monoclinic MoSSe₃W (Pm), uniaxial strain ∥ [010]: +1.6%, transverse dimensions constant
functional: rev-vdW-DF2
remark: doubtful
electron effective mass: 0.71 m₀

orthorhombic HgMg₂S₂Te (Cmc2₁)
functional: PET-OMat-S (machine-learned potential)
remark: without LO-TO splitting
highest optical phonon frequency at Γ: 331 cm⁻¹

orthorhombic Mg₄SSe₂Te (Fmm2)
functional: evGW@r2SCAN
median ħω of optical transitions: 7.844 eV

orthorhombic Pt₆Ag₂Zn intermetallic (Fmmm), (001) in-plane biaxial strain of +3.6%, no out-of-plane cell relaxation
functional: PBEsol
theoretical E_g: 0.00 eV